Computed values

1. Si(110)/CuRhO2(10-14), lattice match 2: r2SCAN+rVV10 with HSE06 band edges valence offset (film less substrate) 0.746 eV, conduction offset (film less substrate) -0.430 eV
2. rhombohedral LaAlO3(11-20)/RbTmO2(10-14): r2SCAN+rVV10 with HSE06 band edges (remark: 4f levels left out) valence offset (film less substrate) -0.585 eV, conduction offset (film less substrate) -0.458 eV
3. PbBrF(001)/Ge(110), lattice match 2: r2SCAN+rVV10 with HSE06 band edges valence offset (film less substrate) -3.11 eV, conduction offset (film less substrate) -0.519 eV
4. trigonal SiO2(10-10)/AgInS2(101): r2SCAN+rVV10 with HSE06 band edges valence offset (film less substrate) -2.92 eV, conduction offset (film less substrate) 3.49 eV
5. NaF(100)/AgAlSe2(110): r2SCAN+rVV10 with HSE06 band edges valence offset (film less substrate) -3.64 eV, conduction offset (film less substrate) 2.89 eV
6. ferroelectric orthorhombic HfO2(100)/LaBO3(101): r2SCAN+rVV10 with HSE06 band edges valence offset (film less substrate) -0.402 eV, conduction offset (film less substrate) -1.09 eV
7. AlAs(110)/AgGaS2(101): r2SCAN+rVV10 with HSE06 band edges valence offset (film less substrate) 0.722 eV, conduction offset (film less substrate) 0.431 eV
8. CaF2(111)/Na2O(111), lattice match 2: r2SCAN+rVV10 with HSE06 band edges valence offset (film less substrate) -5.57 eV, conduction offset (film less substrate) 0.333 eV
9. I4/mcm BaTe2(112) on R3m InSe(0001): r2SCAN+rVV10 with HSE06 band edges valence offset (film less substrate) 1.30 eV, conduction offset (film less substrate) 1.25 eV
10. Sb2S3(101)/Cu2GeS3(010): r2SCAN+rVV10 with HSE06 band edges valence offset (film less substrate) -1.02 eV, conduction offset (film less substrate) -0.461 eV
11. Ca2PI(10-14)/Ge(100): r2SCAN+rVV10 with HSE06 band edges valence offset (film less substrate) -1.41 eV, conduction offset (film less substrate) 0.240 eV
12. BiOBr(001)/LaLuO3(100): r2SCAN+rVV10 with HSE06 band edges valence offset (film less substrate) -1.24 eV, conduction offset (film less substrate) -5.00 eV
13. P63/m Ba4Ta2O9(0001) on P21/c Ba2TiO4(010): r2SCAN+rVV10 with HSE06 band edges valence offset (film less substrate) 0.461 eV, conduction offset (film less substrate) 0.296 eV
14. tetragonal ZrO2(001)/Ba2HfS4(001): r2SCAN+rVV10 with HSE06 band edges valence offset (film less substrate) -2.29 eV, conduction offset (film less substrate) 1.78 eV
15. Ba3As2O8(01-15)/Sr3V2O8(01-15), lattice match 2: r2SCAN+rVV10 with HSE06 band edges valence offset (film less substrate) -0.377 eV, conduction offset (film less substrate) 0.660 eV
16. BeS(110)/RuAs2(001), lattice match 3: r2SCAN+rVV10 with HSE06 band edges valence offset (film less substrate) -1.97 eV, conduction offset (film less substrate) 1.11 eV
17. Ga2AsP(001) [zincblende (100)]/CaO(100): r2SCAN+rVV10 with HSE06 band edges valence offset (film less substrate) 2.96 eV, conduction offset (film less substrate) -0.590 eV
18. I41/amd TiO2(101) on P-4m2 AlInAs2(100) [zincblende (110)]: r2SCAN+rVV10 with HSE06 band edges valence offset (film less substrate) -2.46 eV, conduction offset (film less substrate) -0.265 eV
19. Sb2Se3(101)/Ge(100), lattice match 4: r2SCAN+rVV10 with HSE06 band edges valence offset (film less substrate) -0.156 eV, conduction offset (film less substrate) 0.514 eV
20. c-BN(110)/CdCN2(01-12): r2SCAN+rVV10 with HSE06 band edges valence offset (film less substrate) 0.322 eV, conduction offset (film less substrate) 2.52 eV
21. ZnSe(110)/YScO3(100), lattice match 2: r2SCAN+rVV10 with HSE06 band edges valence offset (film less substrate) 2.06 eV, conduction offset (film less substrate) -1.90 eV
22. KI(100)/RbAlF4(001): r2SCAN+rVV10 with HSE06 band edges valence offset (film less substrate) 2.05 eV, conduction offset (film less substrate) -2.90 eV
23. F-43m SiC(110) on F-43m SiGe(110): r2SCAN+rVV10 with HSE06 band edges valence offset (film less substrate) -1.90 eV, conduction offset (film less substrate) -0.683 eV
24. rhombohedral Ga2O3(01-12)/4H SiC(11-20): r2SCAN+rVV10 with HSE06 band edges valence offset (film less substrate) -2.31 eV, conduction offset (film less substrate) -0.820 eV